First-principles data

According to HSE06 ΔSCF on r²SCAN+rVV10 geometries, a Sb atom (in C10H28GeO2SbSi2; bonded to 2 Si and Ge) of the adsorbed product of the step O-Ge(OEt)3* + Sb(SiMe3)3 → O-Ge(OEt)2(Sb(SiMe3)2)* + SiMe3(OEt) (earlier: Ge(OEt)4 binds at O-H and loses OEt as EtOH) on α-cristobalite SiO2(101) with 4.9 Q³ silanols/nm² (coverage 0.61 per nm²) (remark: its lab check passed, but had no case like this; its calibration, in a metal, may not carry over; the product may have lower forms; less sure, as electrons probably drifted into a level that the hole pulls down) has a BE(Sb 3d5/2) relative to E_vac of the surface prior to adsorption (single-line experimental calibration) of 534.07 eV.
At the r²SCAN on HSE06 geometries level, Ti-site Co (Co_Ti) in rutile titanium(IV) oxide (charge +2, spin 3/2, about Cs symmetry, nucleus: Co with 6 O at 1.81 to 1.91 Å, part of the defect, 1.83 Å from the atom with the most spin) (remark: a lower, rearranged state exists) shows an atomic spin population (Voronoi partitioning) of 0.738 electrons.
According to RPBE ΔSCF on r²SCAN+rVV10 geometries, an N atom (bonded to 2 H and C, and to Rh of the surface) of intact adsorbed tBuNH2 on clean Rh(111) (coverage 1.01 per nm²) (remark: not checked against measurements) has a core-level N 1s binding-energy shift (relative to N bonded to 2 H and C in gaseous tBuNH2, after adding the adsorbate-free surface's work function) of 0.04 eV.
According to detailed balance with unit sticking on r²SCAN+rVV10//rev-vdW-DF2, Hf(N(CH3)2)4 adsorbed on Si-terminated HfSi(210) (axes b < c < a) (remark: the same calculation in rev-vdW-DF2 missed its lab check on binding energies) has a lg(k_des/s⁻¹) at T = 200 °C of -8.2, a lg(k_des/s⁻¹) at T = 300 °C of -2.7 and a lg(k_des/s⁻¹) at T = 400 °C of 1.2.